Q: What does r²SCAN give for a Ga atom (bonded to 4 O; 3.50 Å from the defect) at interstitial H (charge +1; as a hydroxyl; nearest metals Zn at 2.5 Å, Zn at 2.6 Å, In at 2.7 Å, Zn at 2.9 Å and Zn at 3.0 Å) in amorphous InGaZnO4 (cooled at 3 K/ps) (remark: such values missed their lab check; a learned potential made the glass)?
A: The nuclear quadrupole coupling constant C_Q of ⁷¹Ga is -5.1 MHz and the electric field gradient asymmetry parameter is 0.85.

Q: What does rev-vdW-DF2//r2SCAN+rVV10 give for the ligand transfer F* + TiCl4 → Cl* + TiFCl3, which hands Cl to a top La atom (originally bonded to 9 F) on (0001) LaF3 surface (1.33 nm² cell) (remark: not checked against measurements; other bonds change too)?
A: The overall reaction energy, separated reactants to separated products is -0.31 eV, the reaction energy from the separated reactants to the adsorbed products, before desorption is -1.25 eV and the desorption energy (E_des) of the gas-phase product is 0.94 eV.

Q: What does scalar-relativistic r2SCAN give for the helium–ruthenium neutral-atom pair in isolation (lowest electronic state found)?
A: The energy of the HOMO with the atoms 0.7 Å apart is -3.73 eV, the energy of the HOMO with the atoms 0.8 Å apart is -3.70 eV, the energy of the HOMO with the atoms 0.9 Å apart is -3.70 eV, the energy of the HOMO with the atoms 1 Å apart is -3.68 eV, the energy of the HOMO with the atoms 1.1 Å apart is -3.63 eV and the energy of the HOMO with the atoms 1.2 Å apart is -3.55 eV.

Task: estimate the HISS result for a complex of a Be-on-Al substitution and an Al vacancy in AlN (net spin 1 μB at charge +1 and 0 μB at charge 0, in a metastable form at charge 0) (remark: the same atoms are lower as another defect; this method missed its lab check).
Answer: (+/0) donor level above the valence band 2.06 eV and (+/0) donor level below the conduction band 4.56 eV

Q: What does transition-state theory on rev-vdW-DF2//r2SCAN+rVV10 give for the reaction Ru(EtCp)(dmpd) → C14H19Ru* + H* (by C-H scission; Ru(EtCp)(dmpd) = (2,4-dimethylpentadienyl)(ethylcyclopentadienyl)ruthenium) at a full inhibitor layer of aniline (bound by aniline → C6H6N* + ½ H2; 1.9 per nm²) on bare ruthenium(0001) (1.57 nm² cell, gas at 10 Pa) (remark: not checked against measurements; with estimated vibrations)?
A: The Arrhenius activation energy referenced to the adsorbed state at 250 °C is 0.28 eV, the decadic logarithm of the rate coefficient in s⁻¹ for reaction out of the adsorbed state at 250 °C is 11.3, the base-10 logarithm of the reverse rate coefficient in s⁻¹ at 250 °C is 7.1 and the log10 of the probability of reaction per gas-surface collision at 250 °C is -0.3.

Task: estimate the HSE06 ΔSCF on r2SCAN+rVV10 geometries result for a surface O atom (bonded to W of the adsorbate; accepting an H bond from O; 1.0 Å above the adsorbate-free surface's top heavy atom) beside the adsorbed product of the step O-H* + WF6 → O-WF5* + HF on hydroxylated m-HfO2(-111) with terminal and bridging OH coverages of 2.3 and 2.3 nm⁻² (coverage 0.76 per nm²) (remark: its lab check passed, but had no case like this; the product may have lower forms).
Answer: O 1s core ionization energy (relative to the vacuum level of the surface with no adsorbate, calibrated using one experimental peak) 536.46 eV and O 1s CLS relative to the substrate component 1.27 eV

Task: estimate the transition-state theory on rev-vdW-DF2//r2SCAN+rVV10 result for the etch step (*O)3SiF + FNO(g) → (*O)2SiF2 + *ONO (FNO breaking the Si-O back bond) on α-cristobalite SiO2(101) with 4.9 Q3 silanols per nm² (1.63 nm² cell) (remark: r2SCAN+rVV10 missed its lab check on barriers; a lower path may exist).
Answer: log10 r (r in s⁻¹ per free site) from the gas phase at 1 Torr, 25 °C -7.2, log10 r (r in s⁻¹ per free site) from the gas phase at 1 Torr, 250 °C -3.8, log10 r (r in s⁻¹ per free site) from the gas phase at 1 Torr, 600 °C -1.8, log10 of the first-order rate constant in s⁻¹ for reaction of the adsorbed reactant at 25 °C -3.3, log10 of the first-order rate constant in s⁻¹ for reaction of the adsorbed reactant at 250 °C 2.9 and log10 of the first-order rate constant in s⁻¹ for reaction of the adsorbed reactant at 600 °C 6.2

Task: estimate the RPBE on rescaled rev-vdW-DF2 geometries result for arsenic incorporated at one Si lattice site 4.5 Å beneath the CoSi2(111) surface (Si-terminated) (remark: the same calculation in rev-vdW-DF2 missed its lab check on pure metals; the thin clean slab is slightly more stable with its upper planes slid).
Answer: substitution energy of As for Si (As referenced to gas-phase AsH3 minus 3/2 H2, Si to solid Si) 0.45 eV and ΔE_seg (this site minus the equivalent site at 6.1 Å depth) 0.01 eV

Task: estimate the RPBE//rev-vdW-DF2 result for CH3F* → CH3* + F* on Ir(111) (remark: only an estimate, as no saddle converged).
Answer: TS energy vs. gas-phase reactant 1.46 eV

Q: What does ωB97M-V//ωB97X-D3(BJ) give for the gas-phase dissociation SnCl2(OtBu)⁺ → SnCl(OtBu)⁺ + Cl (remark: not checked against measurements; the ion is at best metastable)?
A: The energy of dissociation at 0 K is 2.79 eV.

Q: What does detailed balance with unit sticking on rev-vdW-DF2 give for AlCpCl2 adsorbed on Al/Ir-terminated IrAl(110) (remark: this method missed its lab check on binding energies)?
A: The log10 of the desorption rate constant in s⁻¹ at 200 °C is -13.7, the log10 of the desorption rate constant in s⁻¹ at 300 °C is -7.9 and the log10 of the desorption rate constant in s⁻¹ at 400 °C is -3.9.

Q: What does RPBE//r2SCAN+rVV10 give for the reaction H* + H* → H2(g) (recombinative desorption) at neighbouring atoms of two dimers in one row (Ge-H and Ge-H) on H-covered Si(001)-2×1, with its top layer of Ge (2.36 nm² cell) (remark: r2SCAN+rVV10 missed its lab check on barriers)?
A: The activation energy barrier (E_a) is 1.41 eV, the barrier for the back reaction of the adsorbed products is 0.00 eV and the overall barrier height, largest energy difference between any state and a later, higher one, counting desorption is 1.41 eV.

Task: estimate the HSE06 ΔSCF on r2SCAN geometries result for an In atom (with a share of the trapped electrons; neighbours O at 2.18, 2.18, 2.23 and 2.42 Å; nearest metal Ga at 2.64 Å; 1.52 Å from the defect) at an O vacancy (charge 0; the missing O was bonded to 1 In and 2 Ga; nearest metals In at 1.5 Å, Ga at 1.8 Å, Ga at 2.5 Å, Ga at 3.4 Å and Ga at 3.7 Å) in amorphous In-Ga-O with In:Ga = 1:5 (remark: not checked against measurements; a learned potential made the glass).
Answer: XPS chemical shift ΔE_b of the In 3d level relative to its mean in the defect-free film -0.10 eV

Task: estimate the transition-state theory on optB88-vdW//r2SCAN+rVV10 result for the reaction Hf(NMe2)4 → Hf(NMe2)3* + NMe2* (Hf(NMe2)4 = tetrakis(dimethylamido)hafnium) at a full inhibitor layer of pyridine (bound by pyridine → C5H4N* + ½ H2; 4.7 per nm²), less one molecule per cell, on bare Cu(111) (1.48 nm² cell, gas at 10 Pa) (remark: not checked against measurements; from a constrained structure, not a true saddle; the final products' energy is unknown; the inhibitors move aside, over an unknown barrier; with estimated vibrations).
Answer: base-10 logarithm of the per-site net rate in s⁻¹ at 150 °C, assuming no competing reactions -27.5, base-10 logarithm of the per-site net rate in s⁻¹ at 250 °C, assuming no competing reactions -23.3 and base-10 logarithm of the per-site net rate in s⁻¹ at 350 °C, assuming no competing reactions -20.4

Q: What does LDA give for BiAlO3 (hexagonal, 4H polytype) (stress-free) (remark: not checked against measurements; the 4H hexagonal cell's phonons weren't tested)?
A: The energy with the perovskite phase taken as zero is 327.5 meV per formula unit.

Task: estimate the r2SCAN+rVV10 result for Mo(CO)6 adsorbed on a full inhibitor layer of (dimethylamino)dimethyl(octyl)silane (bound by SiMe2(nOct)(NMe2) + H* → SiC10H23* + C2H7N; 2.7 per nm²) on amorphous Al2O3 with 7.2 OH per nm² (1.11 nm² cell) (remark: not checked against measurements; one patch of a glass that a learned potential made; the slab has a lower form).
Answer: molecular ΔE_ads (negative for binding) -0.72 eV

Q: What does r2SCAN+rVV10 give for the etch step (*Si)3Si(NH2) + HF(g) → (*Si)2SiF(NH2) + *SiH (HF breaking the Si-Si back bond) on Si(111) surface with each topmost Si atom bonded to one H atom (1.15 nm² cell)?
A: The Si-F distance at the transition state (a bond that the reaction forms) is 2.03 Å, the Si-H distance at the transition state (a bond that the reaction forms) is 1.68 Å, the scissile F–H bond length in the transition structure is 1.31 angstrom, the TS bond distance of the Si–Si bond cleaved in the reaction is 2.69 angstrom and the lower bound on the magnitude of the TS imaginary frequency is 830 cm-1.

Q: What does PBEsol ΔSCF on r2SCAN+rVV10 geometries give for an F atom (in C2F3O2; bonded to C; one of 3 alike) of reacted CF3COOH (split into C2F3O2 (on Mo) and H (on Mo)) on Mo(110)-(2×1)-O (θ = 1/2, 3-fold hollow sites) (coverage 0.89 per nm²) (remark: not checked against measurements; other products may be lower)?
A: The F 1s XPS chemical shift referenced to F bonded to C in the free CF3COOH molecule after addition of the adsorbate-free surface's work function is -1.38 eV.

Q: What does transition-state theory on r2SCAN+rVV10 give for the reaction HfI4 → HfI4* (between the inhibitors) at a full inhibitor layer of bis(dimethylamino)dimethylsilane (bound by SiMe2(NMe2)2 → SiC4H12N* + C2H6N*; 1.3 per nm²) on bare tungsten(110) (1.48 nm² cell, gas at 10 Pa) (remark: not checked against measurements; from a constrained structure, not a true saddle; the inhibitors move aside, over an unknown barrier; the top may be a constrained point on the way into the layer; with estimated vibrations)?
A: The log10 of the prefactor of the reaction from the adsorbed state in s⁻¹ at 250 °C is 13.3 and the decadic logarithm of the rate coefficient in s⁻¹ for reaction out of the adsorbed state at 250 °C is 3.5.

Task: estimate the r2SCAN+rVV10 result for Sn-doped polar orthorhombic (Pca2_1) HfO2 with Sn on 6.25% of the cation sites and uncompensated vacancies on 3.12% of the O sites (stress-free, one quasi-random Hf30Sn2O62 cell).
Answer: CN_eff(Sn) 4.8, average bond length of Sn 2.264 angstrom, CN_eff(Hf) 6.6, average bond length of Hf 2.125 angstrom, CN_eff(O) 3.4 and average bond length of O 2.128 angstrom

Task: estimate the r2SCAN+rVV10 on rescaled r2SCAN geometries result for the V_Hf–O complex in HfN (space group Fm-3m, cubic) (remark: not checked against measurements; a site further from the vacancy may bind it more).
Answer: log10 of the vacancy-to-host-atom ratio at which half of the oxygen is trapped at 100 °C -2.3, log10 of the vacancy-to-host-atom ratio at which half of the oxygen is trapped at 400 °C -1.8 and log10 of the vacancy-to-host-atom ratio at which half of the oxygen is trapped at 800 °C -1.5

Q: What does ωB97M-V/SMD//B3LYP-D4 give for the aqueous cleavage of the Zn-O bond of Zn(OH)(H2O)2-OZn(OH)(H2O)2 (a cluster model of an oxide of In, Ga, Zn or Sn, such as IGZO or ITO) by H2PO4⁻ (3 further explicit waters, etchant at 1 mol/L, a path on which the metal first binds the new group) (remark: this method missed its lab check; the metal has fewer neighbors than in many solids, so may react far more easily than its film; the metal may hold too few waters; ωB97M-V's barriers on metals are below measured ones; forms with a further bridge, which can be much lower, were left out)?
A: The ΔG‡ at 25 °C (maximum rise in G from the reactants or any prior minimum) is 28.6 kJ/mol and the log10 of the reaction rate per bond in 1/s from the Eyring equation at 25 °C with 1 M etchant is 7.8.

Task: estimate the PBEsol result for dysprosium-doped Hf0.5Zr0.5O2 in the polar Pca2_1 phase, Dy on 6.25% of cation sites with compensating V_O on 1.56% of O sites (stress-free, one quasi-random Hf15Zr15Dy2O63 cell) (remark: not checked against measurements).
Answer: lattice parameter a 5.256 angstrom, lattice parameter b 5.051 angstrom and lattice parameter c 5.085 angstrom

Task: estimate the r²SCAN result for the Y adatom on Al/Y-terminated D019 Al3Y(10-10) (ideal cut, lowest-energy termination) (remark: this method missed its lab check on pure metals' adatoms; uses lower magnetic states in which it wasn't relaxed).
Answer: diffusion barrier E_m along [001] 1.93 eV and activation energy Q for [001] diffusion, formation plus migration, at exact stoichiometry and 300 °C 3.64 eV